Calculated properties

MgV2S6 (magnesium vanadium sulfide) (C2/m), -1.5% isotropic strain within the (001) plane / HSE06 / calculated bandgap 1.5 eV
SnTe3 (tin telluride) (P4/mmm) / MS-PBEl / calculated bandgap 0.0 eV